DFT results

When a tetragonal La<sub>2</sub>O<sub>2</sub>Te(101)/zircon-type GdVO<sub>4</sub>(100) stack is calculated with r²SCAN+rVV10, the work of separation is 0.57 J/m², the shortest distance across is 2.56 Å and the interface dipole is -1.57 eV.
When a hexagonal Ta<sub>2</sub>AlC(0001)/trigonal Ta<sub>2</sub>C(0001) stack is calculated with r²SCAN+rVV10, the work of separation is 6.95 J/m², the shortest distance across is 3.01 Å and the contact potential is 0.06 eV.
When a zinc-blende BeTe(110)/orthorhombic Ca<sub>2</sub>SnO<sub>4</sub>(101) stack is calculated with r²SCAN+rVV10, the work of separation is 1.14 J/m², the shortest distance across is 1.51 Å and the interface dipole is 1.82 eV.
We ran r²SCAN+rVV10 on a hexagonal Ti<sub>5</sub>Si<sub>3</sub>(10-10)/monoclinic ZnWO<sub>4</sub>(110) stack (remark: this method failed a lab check: work of separation) and found that its work of separation is 3.27 J/m².